SrTiO3 (strontium titanium trioxide) (#148), +3% biaxial strain in (10-10), no Poisson relaxation by r2SCAN meta-GGA → minimum optical phonon frequency ω_min at the Γ point (imaginary modes negative) 118.6 cm^-1, mean electronic dielectric constant ε∞ 4.220, static refractive index n(0) averaged over directions 2.054 [lab value: unstrained SrTiO3 (Pm-3m): electronic permittivity 6.1 (from refractive index squared), refractive index 2.409 (single crystal, at 589 nm)]
MoTeS4 (P2/m), +2% biaxial strain in the (100) plane by rVV10 (remark: doubtful: it relaxed to a cell whose proportions differ from the given one's by over 8%) → minimum optical phonon frequency ω_min at the Γ point (imaginary modes negative) 75.49 cm^-1